Computed values

## YGa5AlN7 (space group No. 160)
SevenNet-l3i5 (machine-learned potential) results
remark: without LO-TO splitting
ω_max(Γ): 721 cm⁻¹

## LuIrAl (space group No. 189)
PET-OMAD-S (machine-learned potential) results
remark: without LO-TO splitting
ω_max(Γ): 341 cm⁻¹

## Mo2S2SeTe (space group No. 156), -3% (0001) biaxial strain, out-of-plane dimension fixed
r2SCAN+D3(BJ) results
remark: without LO-TO splitting
ω_max(Γ): 449 cm⁻¹

## Nb2WTiO8 (space group No. 65)
DFT-PBEsol results
remark: without LO-TO splitting
ω_max(Γ): 688 cm⁻¹

## In2BiSe (space group No. 123)
hybrid DFT (HSE06) results
remark: without LO-TO splitting
ω_max(Γ): 141 cm⁻¹

## LaIr2Sn2 (space group No. 139)
DFT-PBEsol results
remark: without LO-TO splitting
ω_max(Γ): 226 cm⁻¹

## Zr2BAs (space group Cmcm)
hybrid DFT (HSE06) results
remark: without LO-TO splitting
ω_max(Γ): 490 cm⁻¹

## MnRu3Ga4 (space group P4/mmm)
hybrid DFT (HSE06) results
remark: doubtful; without LO-TO splitting
ω_max(Γ): 246 cm⁻¹

## ZrPt4Au4 (space group I4/mmm)
EAM (force field) results
remark: without LO-TO splitting
ω_max(Γ): 160 cm⁻¹

## Mg2SiGeO6 (space group No. 12)
rigid-ion Morse (force field) results
remark: without LO-TO splitting
ω_max(Γ): 877 cm⁻¹

## PdNi2In (space group No. 123)
DFT-PBEsol results
remark: without LO-TO splitting
ω_max(Γ): 242 cm⁻¹

## V3NbFe2 (space group P4/mmm)
DFT-PBEsol results
remark: without LO-TO splitting
ω_max(Γ): 318 cm⁻¹

## Pt3Pd5 (space group No. 119)
EAM (force field) results
remark: without LO-TO splitting
ω_max(Γ): 207 cm⁻¹

## TlGaO2 (space group No. 46)
MACE-MPA-0 (machine-learned potential) results
remark: without LO-TO splitting
ω_max(Γ): 698 cm⁻¹

## Zr3Cr2Cu (space group No. 65)
PET-OMat-S (machine-learned potential) results
remark: without LO-TO splitting
ω_max(Γ): 195 cm⁻¹

## In6AlSb7 (space group R3)
SevenNet-0+D3(BJ) (machine-learned potential) results
remark: without LO-TO splitting
ω_max(Γ): 281 cm⁻¹